Computed values

* amorphous multicomponent oxide with In, Ga and Zn cations in a mole ratio of 3:1:2, O atom (bonded to 3 In and 1 Zn; to 2 In and 1 Zn without the defect; 3.70 Å from the defect) at an O vacancy holding one H (charge +1; as H on metal; the missing O was bonded to 3 In and 1 Zn; nearest metals Zn at 1.7 Å, In at 2.2 Å, In at 2.5 Å, In at 2.6 Å and In at 3.4 Å): r2SCAN (remark: not checked against measurements; a learned potential made the glass; includes a lasting rearrangement of the glass; without the cell's charged background, about 0.2 eV higher per unit of positive charge; with the core hole its sign may differ) initial-state O 1s binding-energy shift (relative to its element's mean in the defect-free film) 0.20 eV, initial-state O 1s binding-energy shift (relative to the same atom without the defect) 0.22 eV
* amorphous phase of InGaZnO4 (3 K/ps quench), O atom (bonded to 1 In, 1 Ga and 1 Zn; 2.79 Å from the defect) at an O vacancy holding one H (charge +1; as H on metal; the missing O was bonded to 1 In, 1 Ga and 2 Zn; nearest metals Ga at 1.9 Å, Zn at 2.1 Å, Zn at 2.5 Å, In at 2.6 Å and Ga at 3.5 Å): r2SCAN (remark: not checked against measurements; a learned potential made the glass; without the cell's charged background, about 0.2 eV higher per unit of positive charge; with the core hole its sign may differ) initial-state O 1s binding-energy shift (relative to its element's mean in the defect-free film) -0.43 eV, initial-state O 1s binding-energy shift (relative to the same atom without the defect) -0.14 eV